Formula & Case & Theory & Remark & Result \\
\hline
perovskite-phase BaZrO$_{3}$ with Y occupying 1 of the Zr sites and F occupying 1 of the O sites in 8 formula units & lowest arrangement found, stress-free, space group Cm & DFT-PBEsol & not checked against measurements & min. optical phonon freq. at Γ (40 atoms/cell, no NAC) 40 cm⁻¹; max. optical phonon freq. at Γ (40-atom cell, no NAC) 773 cm⁻¹ \\
SrZrO$_{3}$ perovskite with 2 N on O sites and 1 oxygen vacancy per 8 f.u. & lowest arrangement found, stress-free, space group P1 & DFT-PBEsol & not checked against measurements & min. optical phonon freq. at Γ (39 atoms/cell, no NAC) 38 cm⁻¹; max. optical phonon freq. at Γ (39-atom cell, no NAC) 924 cm⁻¹ \\